## substitutional N on an O site with added F near the amorphous Al2O3/amorphous InGaZnO4 interface, at a depth of 2.5 Å in amorphous InGaZnO4 from interface 1
DFT-r2SCAN results
remark: one site in one model; shallow levels aren't counted; includes a wider rearrangement of the stack
stable charge with the Fermi level at the VBM of amorphous InGaZnO4: 2 e
stable charge with the Fermi level at the CBM of amorphous InGaZnO4: -2 e

## Al on Ga's site with added F near the interface of amorphous SiO2 on amorphous InGaZnO4 (model 2), 6.4 Å into the amorphous InGaZnO4 from interface 1
DFT-HSE06 results
remark: one site in one model; shallow levels aren't counted; the passivant doesn't stay bonded at the defect; includes a wider rearrangement of the stack; a charge that is stable in HSE06 wasn't tried in r2SCAN; its depth differs with its charge
stable charge with the Fermi level at the VBM of amorphous InGaZnO4: 3 e
stable charge with the Fermi level at the CBM of amorphous InGaZnO4: -1 e